First-principles data

Crystal, System, Functional, Remark, ΔBE(Hf 4f7/2) vs. the substrate peak [eV]
bare (1̄11) surface of monoclinic HfO₂, "surface Hf atom (bonded to 6 O, and to 2 F of the adsorbate; 0.8 Å below the adsorbate-free surface's top heavy atom) beside the adsorbed product of the step WF5* → WF4* + F* (earlier: WF6 dissociates at its bond to F), adsorbed at an areal density of 0.76/nm²", PBEsol ΔSCF on r2SCAN+rVV10 geometries, "its lab check passed, but had no case like this; the product may have lower forms; less sure for a transition metal in a compound", 0.44